Calculated properties

RuCu$_5$Al intermetallic [R3m, no. 160]
functional: PET-OMAD-S (machine-learned potential)
lowest optical-branch frequency at the BZ center (negative for an imaginary mode): 51.77 cm^-1

Nb$_3$V intermetallic [Cmcm, no. 63], -2% uniaxial strain along [001]
functional: BEEF-vdW
volume per atom: 17 Å³ per atom

Y8Te3Se [Amm2]
functional: GGA-PBEsol
DOS near E$_F$ (about ±0.4 eV): 0.800 states/eV per atom
G$_{Hill}$: 33.12 GPa
VRH-averaged elastic modulus E: 85.22 GPa
isotropic Poisson ratio (VRH): 0.286
isotropic aggregate V$_P$: 4.172 km/s
isotropic aggregate V$_S$: 2.282 km/s

YGe3 [Cmcm]
functional: PET-MAD-S 1.6 (machine-learned potential)
volume per atom: 21 Å³ per atom

LaRu2CP [Cmcm]
functional: SevenNet-0 (machine-learned potential)
lowest optical-branch frequency at the BZ center (negative for an imaginary mode): 63.36 cm^-1

HfSnS4 [P2/m], on the lattice of SnPtS4
functional: SCAN
DOS near E$_F$ (about ±0.2 eV): 0.029 states/eV per atom

Si$_{13}$C [Imm2, no. 44]
functional: MEAM (force field)
volume per atom: 19 Å³ per atom

manganese platinum telluride MnPtTe [R3m, no. 160], -1.5% uniaxial strain along [1-100]
functional: r²SCAN
DOS near E$_F$ (about ±0.4 eV): 0.172 states/eV per atom
maximum local spin moment: 4.289 Bohr magnetons